DFT results

E-phase TiNiSi, (010) face, 5.4 Å film
functional: GGA-PBEsol
average DOS within approximately ±0.2 eV of the Fermi level: 1.306 states/eV per atom

TiWO5 (Pmn21), (100) face, 3.8 Å film
functional: r²SCAN
surface energy γ: 0.55 J m⁻²

InAl2P3 (P3m1), (11-20) surface, 8.0 Å film
functional: PBE0@PBE
ionisation energy: 6.37 eV

Au4Al (R-3m), (10-11) face, 5.1 Å film
functional: GGA-PBEsol
⟨d_NN⟩: 2.606 Å
slab thickness between the outermost nuclei: 4.546 Å
minimum distance between any two atoms: 2.504 Å

CdMnCl4 (P2/m)
functional: rev-vdW-DF2
cell parameter a: 6.200 Å
b lattice parameter: 3.754 Å
unit-cell parameter c: 6.540 Å
theoretical density: 3.599 g/cm^3
⟨d_NN⟩: 2.557 Å
angle β between the conventional lattice vectors a and c: 110.4 degrees

Nb4CN2 (I-4m2), (100) face, 8.8 Å film
functional: GGA-PBEsol
⟨d_NN⟩: 2.113 Å
slab thickness between the outermost nuclei: 6.914 Å
minimum distance between any two atoms: 2.043 Å

InGa2AsSb2 (P3m1), (11-20) face, 6.6 Å film
functional: GGA-PBE
ionisation energy: 4.77 eV

NiCu5 (C2/m), (010) face, 7.5 Å film
functional: GGA-PBEsol
work function: 4.49 eV

VSi3C4 (P3m1), (11-20) face, 7.8 Å film
functional: GGA-PBE
electron affinity χ: 4.45 eV

potarite (PdHg) (P4/mmm), (110) face, 6.3 Å film
functional: LDA
⟨d_NN⟩: 2.751 Å
slab thickness between the outermost nuclei: 4.524 Å
minimum distance between any two atoms: 2.683 Å

FeB-type ZrSi, (100) face, 3.5 Å film
functional: GGA-PBEsol
⟨d_NN⟩: 2.546 Å
slab thickness between the outermost nuclei: 1.994 Å
minimum distance between any two atoms: 2.455 Å

FePtPd2Ni2 (C2), (100) surface, 8.7 Å film
functional: MACE-MPA-0 (machine-learned potential)
surface energy γ: 1.54 J m⁻²